Simulation summary

| Formula | Space group | Theory | Remark | E_mix (ref. Fe4CoNi2 and Ru4CoNi2, both Fmm2) [meV per atom] |
|---|---|---|---|---|
| Ni4Co2Ru5Fe3 | Amm2, no. 38 | PET-OMat-S (machine-learned potential) | doubtful: the cell and its end members may not have kept one structure | 32.32 |